a film of Hf$_3$Si$_2$ (110) on zinc tungstate (110) was studied in r2SCAN+rVV10 (remark: this method failed a lab check: work of separation), where its work of separation equals 3.55 J/m². Within r2SCAN+rVV10, palladium (111)/matlockite-type lanthanum oxychloride (001) (remark: this method failed a lab check: a work of adhesion's change between two substrates) is found to have a work of separation of 0.74 J/m², a work of adhesion (at most twice the metal's surface energy) of 0.74 J/m² and a contact angle of 127 degrees.